Computed values

r2SCAN gives a Se atom occupying an O lattice site (Se_{O}) in cubic yttrium sesquioxide (space group No. 206) (remark: this charge state isn't settled) a distance from the Se atom to its nearest neighbour, Y (charge -1) of 2.55 Å and a displacement of the Se atom from the lattice site (charge -1) of 0.50 Å.